Calculated properties

tantalum hemicarbide [P3̄m1, #164], germanium diffusing by the vacancy mechanism, occupying the Ta lattice site, associated with a missing Ta atom by DFT (r2SCAN) (remark: this method missed its lab check) -> activation energy of diffusion at a fixed vacancy concentration 2.85 eV
gaseous MoCl2(NH2), name: amidodichloromolybdenum by G0W0@ωB97X-D3(BJ)//ωB97X-D3(BJ) (remark: not checked against measurements) -> binding energy of occupied level 7 (counted from the highest, with levels of like energy grouped) 11.9 eV, binding energy of occupied level 8 (counted from the highest, with levels of like energy grouped) 12.1 eV, binding energy of occupied level 9 (counted from the highest, with levels of like energy grouped) 12.5 eV, binding energy of occupied level 10 (counted from the highest, with levels of like energy grouped) 12.9 eV, binding energy of occupied level 11 (counted from the highest, with levels of like energy grouped) 13.1 eV, binding energy of occupied level 12 (counted from the highest, with levels of like energy grouped) 13.2 eV
bare (110)-oriented molybdenum surface, C atom (bonded to 3 F, and to Mo of the surface) of intact adsorbed CF3, adsorbed at an areal density of 0.89/nm² by r²SCAN ΔSCF on r²SCAN+rVV10 geometries (remark: its lab check passed, but had no case like this) -> core-level C 1s binding energy (from the Fermi level, calibrated to one measured line) 289.75 eV
monoclinic hafnium oxide [P2₁/c, #14], lead on the hafnium site (Pb_Hf), charge +1, spin 1/2, about C1 symmetry, nucleus: Hf with 7 O at 2.04 to 2.22 Å, 2.17 Å from the atom with the most spin by PBEsol on HSE06 geometries -> net spin on the atom (in its Voronoi cell) -0.009 electrons
Mg on Ga's site near the interface of Al2O3 on GaN(0001), 0.6 Å into the GaN from interface 1, the Ga face, (0001), of GaN against Al2O3 by HISS (remark: one site in one model; shallow levels aren't counted) -> stable charge with the Fermi level at the VBM of GaN 1 e, stable charge with the Fermi level at the CBM of GaN -1 e
cleavage of the Si–O bond by H₃PO₄ in water for the Si(OH)₃-OSiH₃ cluster model of SiO₂, 1 extra explicit H2O, 1 M etchant, associative mechanism by ωB97M-V/C-PCM//B3LYP-D4 (remark: this method missed its lab check) -> Gibbs energy of the reactant complex relative to the separated reactants (25 °C) 14.3 kJ/mol, Gibbs energy of the first transition state relative to the separated reactants (Si-O forms, 25 °C) 37.0 kJ/mol, Gibbs energy of the first intermediate relative to the separated reactants (adduct, 25 °C) 34.4 kJ/mol, Gibbs energy of the second transition state relative to the separated reactants (H transfer, 25 °C) 75.8 kJ/mol, Gibbs energy of the second intermediate relative to the separated reactants (adduct, 25 °C) 56.3 kJ/mol, Gibbs energy of the third transition state relative to the separated reactants (Si-O breaks, 25 °C) 54.5 kJ/mol
amorphous mixed oxide of indium, gallium and zinc in the atomic proportions 5:1:3, O atom (neighbours Zn at 1.92 Å (which has 4 O), Zn at 2.06 Å (4 O), In at 2.13 Å (5 O), In at 2.37 Å (6 O); 2.03 Å from the defect) at an O vacancy (charge +2; the missing O was bonded to 1 In and 3 Zn; nearest metals Zn at 2.2 Å, In at 2.2 Å, Zn at 2.3 Å, Zn at 2.3 Å and In at 2.8 Å), 1 eV broadening, energies calibrated against the measured ZnO peak by r²SCAN with half a core hole (remark: such values missed their lab check; a learned potential made the glass) -> onset of the O K-edge absorption (where the cross-section reaches 0.25 Mb) 531.44 eV, centroid of the O K-edge absorption (over 528 to 548 eV) 538.24 eV, peak energy of the O K-edge absorption (1st of 4 peaks) 533.8 eV, peak energy of the O K-edge absorption (2nd of 4 peaks) 536.5 eV, peak energy of the O K-edge absorption (3rd of 4 peaks) 540.1 eV, peak energy of the O K-edge absorption (4th of 4 peaks) 546.8 eV
Ru(0001), with a quarter layer of O in hcp hollows (2×2), band of the up-and-down vibration of H bonded to three Ru (one mode per cell) at the reacting site after the step MeOH → OMe* + H* (MeOH dissociates at a bond to H), cell area 1.0 nm² by rev-vdW-DF2 (remark: such values missed their lab check in r2SCAN+rVV10; the product may have lower forms) -> harmonic wavenumber 1158 cm-1